- α-Al4SiC4, (0001) biaxial strain, ε = +0.75%: DFT-HSE06 minimum optical phonon frequency ω_min at the Γ point (imaginary modes negative) 84.70 cm⁻¹
- Al6Zn2Co in P-62m, no. 189: SevenNet-0 (machine-learned potential) (remark: doubtful: it relaxed to a cell whose proportions differ from the given one's by over 8%) minimum optical phonon frequency ω_min at the Γ point (imaginary modes negative) 66.19 cm⁻¹
- SnCdPb2Se4 in R-3m, no. 166: PET-OMat-S (machine-learned potential) minimum optical phonon frequency ω_min at the Γ point (imaginary modes negative) 31.92 cm⁻¹
- Pt2Te in P63/mmc, +1.5% uniaxial strain along [1-100]: CHGNet 0.3.0 (machine-learned potential) minimum optical phonon frequency ω_min at the Γ point (imaginary modes negative) 59.52 cm⁻¹
- InTi4SiN2 in P-6m2, no. 187: DFT-HSE06 minimum optical phonon frequency ω_min at the Γ point (imaginary modes negative) 82.81 cm⁻¹
- ZrSrAs2O8 in C2/m, no. 12: DFT-PBEsol minimum optical phonon frequency ω_min at the Γ point (imaginary modes negative) -40.98 cm⁻¹, orientationally averaged electronic relative permittivity ε_r,∞ 3.367, orientationally averaged refractive index in the long-wavelength limit 1.835
- TaCa2O4 in I4/mmm, no. 139, at 2 GPa: HSE12 minimum optical phonon frequency ω_min at the Γ point (imaginary modes negative) -47.34 cm⁻¹
- beta-cobalt aluminide, +3.6% [110]/[001] shear strain: PET-MAD-S 1.6 (machine-learned potential) minimum optical phonon frequency ω_min at the Γ point (imaginary modes negative) 330.2 cm⁻¹
- SnZnCu2S2Te2 in Fmm2, no. 42, at 8 GPa: DFT-PBEsol minimum optical phonon frequency ω_min at the Γ point (imaginary modes negative) 22.40 cm⁻¹
- La2AsTe in R-3m, +1% biaxial strain in the (11-20) plane, other dimensions held: DFT-PBEsol minimum optical phonon frequency ω_min at the Γ point (imaginary modes negative) 96.67 cm⁻¹
- chalcopyrite magnesium silicon arsenide: DFT-PBEsol minimum optical phonon frequency ω_min at the Γ point (imaginary modes negative) 71.31 cm⁻¹
- NiSi2 in Fm-3m, +2% biaxial strain in the (001) plane, other dimensions held: DFT-PBEsol minimum optical phonon frequency ω_min at the Γ point (imaginary modes negative) 284.2 cm⁻¹, ρ_ab (phonon-limited, 300 K) 11.08 micro-ohm cm, ρ_ph(300 K) along c 11.50 micro-ohm cm, dimensionless electron–phonon coupling λ_el-ph 0.286, electron mean free path at 300 K 12.46 nm; vs experimental value: unstrained NiSi2 (Fm-3m): resistivity 50 μΩ cm (approximate), resistivity 50 μΩ cm (approximate value, silicide formed at 750 C)
- LaLuCu2O2Se2 in P4mm, -0.8% uniaxial strain along [100]: r2SCAN+D4 minimum optical phonon frequency ω_min at the Γ point (imaginary modes negative) 51.76 cm⁻¹, orientationally averaged electronic relative permittivity ε_r,∞ 7.322, orientationally averaged refractive index in the long-wavelength limit 2.706
- CdHg3Se4 in R3m, no. 160, keeping the Hg3ZnSe4 lattice: DFT-PBEsol minimum optical phonon frequency ω_min at the Γ point (imaginary modes negative) 14.81 cm⁻¹
- Na3TeF in Pm-3m, no. 221, at 2 GPa: DFT-PBEsol minimum optical phonon frequency ω_min at the Γ point (imaginary modes negative) 120.9 cm⁻¹, orientationally averaged electronic relative permittivity ε_r,∞ 4.171, orientationally averaged refractive index in the long-wavelength limit 2.042, refractive index difference n_e − n_o 0.000
- TiLaMg6 in P4/mmm, no. 123: DFT-PBEsol (remark: not the ground state) minimum optical phonon frequency ω_min at the Γ point (imaginary modes negative) 49.64 cm⁻¹
- MgLiKTe2 in P3m1, no. 156: vdW-DF3-opt2 minimum optical phonon frequency ω_min at the Γ point (imaginary modes negative) 57.20 cm⁻¹
- Ir3CoSb4Te4 in R3, no. 146, (0001) biaxial strain, ε = -2.4%: DFT-HSE06 minimum optical phonon frequency ω_min at the Γ point (imaginary modes negative) 94.92 cm⁻¹
- IrRbNaKH6 in F-43m, no. 216: PET-OMat-S+D3(BJ) (machine-learned potential) minimum optical phonon frequency ω_min at the Γ point (imaginary modes negative) -292.6 cm⁻¹
- CO2 in P42/mnm, at 6 GPa: PBEsol+D3(BJ) minimum optical phonon frequency ω_min at the Γ point (imaginary modes negative) 160.1 cm⁻¹
- CdHgSTe in R3m, -2.4% biaxial strain in the (10-10) plane: Stillinger-Weber (force field) minimum optical phonon frequency ω_min at the Γ point (imaginary modes negative) 31.97 cm⁻¹
- Ru2SrGeAs in I4mm, no. 107: HISS minimum optical phonon frequency ω_min at the Γ point (imaginary modes negative) 119.6 cm⁻¹
- GaCuI4 in I-4, no. 82, at 0.5 GPa: CHGNet 0.3.0+D3(BJ) (machine-learned potential) minimum optical phonon frequency ω_min at the Γ point (imaginary modes negative) 36.81 cm⁻¹
- BBr3 (boron tribromide) in P63/m, no. 176, at 4 GPa: vdW-DF-cx minimum optical phonon frequency ω_min at the Γ point (imaginary modes negative) 59.14 cm⁻¹
- ScIn2AlN4 in R-3m, at 4 GPa: PET-OMAD-S (machine-learned potential) minimum optical phonon frequency ω_min at the Γ point (imaginary modes negative) 101.1 cm⁻¹, orientation-averaged phonon thermal conductivity at 300 K 9.053 W/m-K, κ_ph(300 K) perpendicular to the c axis 9.841 W/m-K, c-axis component of the lattice thermal conductivity tensor at 300 K 7.475 W/m-K, κ_l,avg (300 K, no isotope scattering) 9.060 W/m-K
- F in R-3m, at 1 GPa: DFT (LDA) minimum optical phonon frequency ω_min at the Γ point (imaginary modes negative) 32.44 cm⁻¹
- Al4NPSbAs in I-4: DFT-PBEsol minimum optical phonon frequency ω_min at the Γ point (imaginary modes negative) 99.37 cm⁻¹
- VTaZnO6 in P1, no. 1: DFT-PBEsol minimum optical phonon frequency ω_min at the Γ point (imaginary modes negative) 58.22 cm⁻¹, orientationally averaged electronic relative permittivity ε_r,∞ 4.038, orientationally averaged refractive index in the long-wavelength limit 2.010
- CuPtMg2 in P4/mmm, no. 123: PET-MAD-S 1.6 (machine-learned potential) (remark: doubtful: it relaxed to a cell whose proportions differ from the given one's by over 8%) minimum optical phonon frequency ω_min at the Γ point (imaginary modes negative) -41.83 cm⁻¹
- PbSrTe2 in R-3m, no. 166: DFT-PBEsol minimum optical phonon frequency ω_min at the Γ point (imaginary modes negative) 55.60 cm⁻¹, orientation-averaged phonon thermal conductivity at 300 K 1.964 W/m-K, c-axis component of the lattice thermal conductivity tensor at 300 K 2.014 W/m-K, κ_l,avg (300 K, no isotope scattering) 1.975 W/m-K
- In4CaSrO8 in F-43m, no. 216: DFT-r2SCAN minimum optical phonon frequency ω_min at the Γ point (imaginary modes negative) 95.27 cm⁻¹, orientationally averaged electronic relative permittivity ε_r,∞ 3.754, orientationally averaged refractive index in the long-wavelength limit 1.938, refractive index difference n_e − n_o 0.000
- SnPd5Se2 in I4/mmm, no. 139, (001) biaxial strain, ε = +1.5%: r2SCAN+D3(BJ) minimum optical phonon frequency ω_min at the Γ point (imaginary modes negative) 68.71 cm⁻¹